{"compound": "GaGeO3", "space_group": "P-31m", "system": "temperature: 300, mass of: Ga, mass: 300.0", "method": "Boltzmann equation in r2SCAN, with Ga's mass set to 300", "share of κ_lat due to interband phonon tunnelling at 300 K (r2SCAN, Boltzmann equation, mass substitution on one element) [%]": 1.42, "relative weight of four-phonon processes in the scattering of heat-conducting phonons at 300 K after changing the mass of one atomic species (r2SCAN Boltzmann transport) [%]": 4.0, "phonon mean free path at 50% cumulative lattice thermal conductivity at 300 K (BTE, r2SCAN, one element's mass changed) [nm]": 419.5, "BTE-calculated LTC along the a axis at 300 K using r2SCAN with one element assigned a different mass [W/(m K)]": 23.09, "κ_l,b (300 K, BTE, r2SCAN, mass substitution on one element) [W/(m K)]": 23.09, "κ_ph ∥ c (300 K, phonon BTE, DFT-r2SCAN, modified mass for one element) [W/(m K)]": 15.86}
{"compound": "Ag2ZnGeTe4", "space_group": "I-4", "system": "start: r²SCAN", "method": "GW (G0W0 from r2SCAN)", "calculated E_gap [eV]": 0.88}
{"compound": "VOCl", "space_group": "Pmmn", "system": "temperature: 300", "method": "HSE06+D3", "remark": "without scattering by spins", "largest eigenvalue of the κ_l tensor at 300 K (HSE06 + BTE) [W/(m K)]": 26.75, "κ_L,avg (300 K, isotopically pure, BTE, HSE06) [W/(m K)]": 18.00, "κ_L along a at 300 K (HSE06, BTE) [W/(m K)]": 26.75, "lattice thermal conductivity along the b axis at 300 K from the Boltzmann transport equation with HSE06 [W/(m K)]": 23.80, "phonon thermal conductivity along c at 300 K from Boltzmann transport calculations with the HSE06 hybrid functional [W/(m K)]": 2.46}
{"compound": "LaTaO4", "space_group": "Cmc21", "method": "HSE06 hybrid DFT", "calculated E_g^dir [eV]": 5.01}